Computed values

At the DFT-HSE06 level, monoclinic RhRbCs<sub>3</sub>O<sub>4</sub> (space group Cm, #8) shows a mean atomic volume of 24.4 Å3/atom.
According to DFT-PBEsol, rhombohedral Zr<sub>5</sub>C<sub>4</sub>O (space group R-3m, #166) has a density of states within about 0.2 eV of the Fermi energy of 0.298 states/eV per atom, a Voigt–Reuss–Hill shear modulus of 154.1 GPa, an aggregate Young's modulus Y (VRH) of 376.2 GPa, a second-order elastic constant C<sub>11</sub> of 441.0 GPa, a second-order elastic constant C<sub>12</sub> of 112.1 GPa and a second-order elastic constant C<sub>13</sub> of 130.4 GPa.